Calculated properties

amorphous Ga2O3, O atom (of a hydroxyl; neighbours Ga at 1.96 Å (which has 5 O), Ga at 1.99 Å (5 O); H at 0.988 Å; 0.99 Å from the defect) at interstitial H (charge -1; as a hydroxyl; nearest metals Ga at 2.4 Å, Ga at 2.6 Å, Ga at 2.6 Å, Ga at 2.7 Å and Ga at 2.8 Å)
functional: HSE06 ΔSCF on r²SCAN geometries
remark: a learned potential made the glass; metals trap two of the electrons; includes a lasting rearrangement of the glass; without the cell's charged background, about 0.2 eV higher per unit of positive charge
O 1s XPS binding energy shift vs. the mean over O atoms in the defect-free film: 0.08 eV

MnCl2(10-14), reaction Mn* + 2 Cl* + NH3(g) → Mn vacancy + MnCl(NH2)(g) + HCl(g) at a top Mn atom (originally bonded to 5 Cl), 1.58 nm² cell
functional: rev-vdW-DF2//r²SCAN+rVV10
remark: r2SCAN+rVV10 missed its lab check on which materials etch
energy change of the overall reaction per etched atom: 3.52 eV

the reaction [CH3][N]1[SiH2]2[N]([CH3])[C]12[CH3]* → cyclo[C(CH3)N(CH3)SiH2N(CH3)]* on Ni/Si-terminated NiSi(010) (axes b < a < c)
functional: harmonic transition-state theory on rev-vdW-DF2
remark: this method missed its lab check on barriers; a bond is so stretched that an adsorbate may be little more than its pieces; further bonds break past the saddle
log10 of the forward rate constant in s⁻¹ at 200 °C: 8.2
log10 of the forward rate constant in s⁻¹ at 300 °C: 9.1
log10 of the forward rate constant in s⁻¹ at 400 °C: 9.8

silicon (100) surface in the 2×1 reconstruction with one chlorine atom bonded to each dimer atom, Si atom (in Cl2Si; bonded to 2 Cl, and to Cl and Si of the surface) of reacted SiCl2 (turned into Cl3Si (with Cl from the slab, on Si)), adsorbed at a surface density of 0.85 × 10¹⁴ per cm²
functional: r²SCAN on r²SCAN+rVV10 geometries
remark: other products may be lower
Bader charge on Si in the ground state: 2.04 e
atoms-in-molecules (AIM) charge on Si with the core vacancy present and its charge counted: 1.37 e
Bader electrons gained by the adsorbate upon core-hole creation (overestimates the charge transfer): 1.00

ZrHfO4 in Pc, defect pair of silicon incorporated on the hafnium sublattice and a vacancy on the oxygen sublattice, polar orthorhombic phase, Hf and Zr in alternate (001) planes, charge +1, spin 1/2, on the O site with 2 Hf and 2 Zr at a mean 2.19 Å, about C1 symmetry, nucleus: Zr with 6 O at 2.04 to 2.26 Å, 3.49 Å from the atom with the most spin
functional: r²SCAN on HSE06 geometries
remark: this charge is never the stable one
net spin within the atom's Voronoi cell: 0.230 electrons

Ta4N5 in I4/m, lanthanum in an interstitial position
functional: RPBE on r²SCAN geometries
remark: not checked against measurements; it pushes an atom of Ta off its site
heat of solution of La from bulk lanthanum: 2.63 eV

N dangling bond (backed by three Ga) near the interface of SiO2 on the polar faces of Al0.25Ga0.75N, 0.9 Å into the Al0.25Ga0.75N from interface 2, the N face, (000-1), of Al0.25Ga0.75N against SiO2, total charge 0, reaction: N-H + H′2 → N-H′ + HH′
functional: HSE06
remark: one path at one site in one model; not checked against measurements
EIS − [E(neutral passivated site) + E(H2, gas)]: 0.02 eV
ΔETS relative to a lone neutral passivated DB and H2 gas: 2.54 eV
final-state energy EFS measured from the neutral passivated site and gas-phase H2 at infinite separation: 0.02 eV

BN in F-43m, defect pair of silicon incorporated on the boron sublattice and a vacancy on the nitrogen sublattice, charge 0, spin 1, about C3v symmetry, nucleus: N with 4 B at 1.56 to 1.58 Å, 3.39 Å from the atom with the most spin, mean of 3 alike
functional: DD-PBE0 on HSE06 geometries
remark: the sign means little, as η is near 1
¹⁴N nuclear quadrupole coupling constant: 0.29 MHz

reaction Ru(C6H6)(chd)* + O* → Ru(cyclo[CCHCHCHCHCH])(chd)* + OH* on Ru(0001) precovered with 7.5 O per nm², 1.59 nm² cell, chd: 1,3-cyclohexadiene
functional: harmonic transition-state theory on RPBE//rev-vdW-DF2
remark: a lower path, on which other bonds change too, may exist; may be too fast, as any rise to the separated fragments isn't counted
log10 of the forward reaction rate per site in s⁻¹ at unit coverages and 200 °C: 3.3
log10 of the forward reaction rate per site in s⁻¹ at unit coverages and 300 °C: 5.0
log10 of the forward reaction rate per site in s⁻¹ at unit coverages and 400 °C: 6.2

Zn/W co-substituted Pca2₁ Hf0.5Zr0.5O2 (Zn on 6.25% of cation sites, W on 6.25% of cation sites), zero external stress, one Hf14Zr14Zn2W2O64 SQS supercell, one domain, index 1 for the long axis and 3 for the polar axis, pointing along P relative to fluorite
functional: PBEsol
remark: not checked against measurements
C44: 77 GPa
C55: 77 GPa
C66: 103 GPa

C in Fd-3m, B on C's site next to a vacancy of C, net spin 1 μB at charge 0 and 2 μB at charge -1
functional: HISS
remark: such values missed their lab check
vertical photoluminescence energy for electron capture at charge 0: 3.69 eV
vertical electron photoionization energy of the defect in charge state -1: 4.07 eV
photon energy of vertical emission on hole capture at charge -1, if radiative: 1.95 eV
optical ionization energy (vertical) for hole detrapping from charge 0: 2.33 eV

monoclinic ZrO2 in P21/c, Ca on Zr's site next to interstitial H, charge -1
functional: r²SCAN
Bader partial charge q on one zirconium atom lying 3.7 Å from the defect center: 2.64 e
Bader partial charge q on one zirconium atom lying 3.8 Å from the defect center: 2.65 e

formation of solid Ti5Si3 via 5 Ti(N(CH3)2)4(g) + 9 SiH2I2(g) → Ti5Si3(s) + 6 SiHI3(g) + 20 CH3NCH2(g) + 16 H2(g)
functional: ωB97M-V with measured sublimation enthalpies and rev-vdW-DF2's formation energy of the solid
remark: this method missed its lab check
298 K reaction enthalpy: 20.10 eV

oxygen vacancy in amorphous mixed In–Si oxide, metal ratio In:Si = 14:1, Fermi level at the conduction band edge, relative to ½O2
functional: HISS
remark: a learned potential made the glass; not checked against measurements; some of its traps are shallow in r2SCAN, and may ionise in a larger cell
formation energy standard deviation among defect sites, charge 0: 0.67 eV

VN in P-6m2, Sc solute, element-rich limits at μi = μi(pure element) or where a vacancy formation energy reaches zero, other compounds neglected
functional: RPBE on r²SCAN geometries
remark: the same calculation in r2SCAN missed its lab check; this route is in doubt
equilibrium activation energy for diffusion by the V vacancy mechanism, relative to its most stable site (V-rich limit): 5.83 eV
equilibrium activation energy for diffusion by the V vacancy mechanism, relative to its most stable site (N-rich limit): 3.88 eV

cubic Y2O3, defect pair of germanium incorporated on the yttrium sublattice and nitrogen incorporated on the oxygen sublattice, defect charge +1, S = 1/2, Y position (6 × O, d_avg = 2.28 Å), ~C1 point symmetry
functional: DD-PBE0 on HSE06 geometries
spin population summed over all Ge atoms: -0.01 electrons
spin population summed over all N atoms: 0.87 electrons
spin population summed over all O atoms: 0.13 electrons
spin population summed over all Y atoms: 0.01 electrons

Ti diffusion in fcc Cu (bulk)
functional: PBEsol
remark: the same calculation in r2SCAN missed its lab check
energy of substitutional Ti above the most favourable Ti configuration there: 0.00 eV
relative energy of the substitutional Ti–vacancy pair on Cu sites, referenced to the most stable Ti state there: 1.23 eV

Ti2N in P42/mnm, Cd migration by the vacancy mechanism, on Ti's site, paired with a vacancy of Ti
functional: r²SCAN
remark: not checked against measurements; the host rearranges differently round the pair and the lone vacancy
impurity–vacancy binding energy (positive if attractive): 1.08 eV

amorphous W50Si20N30 with one W atom replaced by Li, site average
functional: r²SCAN
remark: not checked against measurements; a learned potential made the glass
ΔE_sub, reference: bulk Li, bulk W: -0.17 eV

the gas-phase dissociative ionization e⁻ + Zr(SMe)4 → Zr(SMe)3 + SMe⁺ (rearranged) + 2 e⁻
functional: PBE0-D3(BJ)//ωB97X-D3(BJ)
remark: not checked against measurements
thermochemical threshold at 0 K: 11.63 eV

bare NiAl(110), ordered monolayer of the phosphonic acid C11H23O3P (R-PO(OH)2 → RPO3H* + ½ H2, R = undec-10-enyl), 3.46 molecules per nm², 2 per cell
functional: r²SCAN+rVV10 on rev-vdW-DF2 geometries
remark: not checked against measurements
grafting energy per molecule from the vapour onto the ungrafted surface (favourable when negative): -3.06 eV
substrate work function before coating: 4.87 eV

aqueous conversion of [Fe(C2H4NO2)(OH)(H2O)3] (octahedral, quintet, ligand bound by 1 amine N and 1 carboxyl O) to [Fe(C2H4NO2)(OH)(H2O)2] (trigonal bipyramidal, quintet, ligand bound by 1 amine N and 1 carboxyl O), balanced by liquid water; ligand, in any protonation state: glycinate
functional: PBE0-D3(BJ)/SMD//B3LYP-D4 with no outer waters
remark: not checked against measurements
Gibbs energy change under standard-state conditions at 25 °C: -7.3 kJ mol⁻¹

EtSH adsorbed on bare Ag(111), coverage 0.87 per nm², intact
functional: rev-vdW-DF2
remark: the same calculation in r2SCAN+rVV10 missed its lab check
energy of adsorption, negative when adsorption is favorable: -0.59 eV

α-cristobalite SiO2(101) with 4.9 single silanols per nm², band of the Si-O stretch of OH bonded to Hf and Si (one mode per cell) at the reacting site after the step Hf-O-H* + Ti(OMe)4 → Hf-O-Ti(OMe)3* + MeOH (earlier: HfCl4 binds at O-H and loses Cl as HCl, then H2O replaces the grafted group's Cl with OH, releasing HCl (three times)), 1.6 nm² cell
functional: rev-vdW-DF2
remark: not checked against measurements; the product may have lower forms
IR intensity per cell with the field normal to the surface: 44 km/mol

rutile (TiO2), molybdenum incorporated on the titanium sublattice, charge -1, spin 3/2, about D2h symmetry, nucleus: O with 2 Ti at 1.91 Å and 1 Mo at 2.05 Å, 2.05 Å from the atom with the most spin, mean of 2 alike
functional: HSE06
¹⁷O Fermi contact term: 4.13 MHz
uniaxial hyperfine constant b of the oxygen-17 nucleus (A∥ = a + 2b): -0.72 MHz
nuclear quadrupole coupling constant of ¹⁷O: -1.60 MHz
electric field gradient asymmetry parameter: 0.83
net spin within the atom's Voronoi cell: 0.050 electrons
site-projected net spin of s character (PAW sphere): -0.002 electrons

cubic BAs in F-43m, tungsten in an interstitial position, with 1 × 10²⁰ cm⁻³ of charge-neutral defects
functional: HSE06 (partly with r²SCAN force constants) + T-matrix and Boltzmann transport
remark: the same calculation in r2SCAN missed its lab check; from a small supercell, whose images affect the defect strongly
κph at T = 200 K: 98.1 W/(m K)
κph at T = 400 K: 63.9 W/(m K)
κph at T = 600 K: 52.2 W/(m K)

gaseous SiCl4(PMe3), name: tetrachloro(trimethylphosphine)silicon
functional: G0W0@ωB97X-D3(BJ)//ωB97X-D3(BJ)
IE of occupied level 7, numbered from the top with degenerate levels merged: 14.2 eV
IE of occupied level 8, numbered from the top with degenerate levels merged: 14.7 eV
IE of occupied level 9, numbered from the top with degenerate levels merged: 15.2 eV
IE of occupied level 10, numbered from the top with degenerate levels merged: 15.9 eV
IE of occupied level 11, numbered from the top with degenerate levels merged: 16.2 eV
IE of occupied level 12, numbered from the top with degenerate levels merged: 17.1 eV

single Zn atom on suspended single-layer GaS with one V_S in the top face
functional: r²SCAN+rVV10
remark: this method missed its lab check; may not be converged; a lower state that displaces an atom of the sheet isn't counted
binding energy at the most stable site, relative to the free atom (positive = bound): 0.47 eV
formation energy at the most stable site, referenced to bulk Zn: 1.22 eV
energy of the most strongly bound site measured from the adatom state on the pristine sheet: -0.35 eV

clean m-HfO2(-111), one impact of a neutral 25 eV F atom, normal incidence, aimed 0.1 Å from the highest Hf atom, on a line passing 1.69 Å from O at the top and 0.10 Å from Hf 0.9 Å below the top, slab at 0 K
functional: r²SCAN molecular dynamics
remark: not checked against measurements; the pseudopotentials make the closest collision's repulsion too high; one trajectory, not a mean
angle between the outgoing direction of the reflected F and the surface normal: 9 °
scattering angle θ of reflected fluorine (from the direction of incidence): 171 °

interstitially incorporated Ni in amorphous Hf2Si2O5N2, total charge +1, EF halfway between the band edges, sample mean over cells with the metal at each cell's lowest-energy site
functional: PBEsol on r²SCAN geometries
remark: not checked against measurements; a learned potential made the glass
incorporation energy with respect to bulk Ni: 1.67 eV
insertion energy relative to an isolated Ni atom: -3.79 eV

Al(C2H5)2F on the Al/Ru-terminated (110) surface of RuAl
functional: detailed balance with unit sticking on optB88-vdW//rev-vdW-DF2
remark: the same calculation in rev-vdW-DF2 missed its lab check on binding energies
log10 k_des(200 °C) in s⁻¹: -2.0
log10 k_des(300 °C) in s⁻¹: 1.6
log10 k_des(400 °C) in s⁻¹: 4.2

C-decorated Σ3(111)/[1-10] coherent twin GB in fcc-Ir, interstitial occupancy, solute areal density of 1.3×10¹⁴ cm⁻²
functional: PBEsol + Landauer transport
remark: the same calculation in r2SCAN missed its lab check on pure metals' clean boundaries; the solute hardly binds there; the solute's site lies off the boundary plane; may not be converged
added area-specific resistance vs. the undoped boundary: 0.0364 fΩ m²
RA: 0.133 fΩ m²
mean reflection coefficient for electrons: 20.3 %
Landauer conductance per unit area: 1.527 ×10¹⁵ S/m²